Computed values

ErCrTeO6 [P-31c, #163] / DFT-HSE06 / elastic modulus E at the HSE06 level: 223 GPa / shear modulus (HSE06): 87 GPa / bulk modulus: 169.2 GPa
BaCaSi [Pnma, #62] / DFT-HSE06 / elastic modulus E at the HSE06 level: 51 GPa / rigidity modulus: 20.7 GPa / Heyd–Scuseria–Ernzerhof (HSE06) bulk modulus B: 33 GPa / Poisson ratio ν of the polycrystalline aggregate: 0.242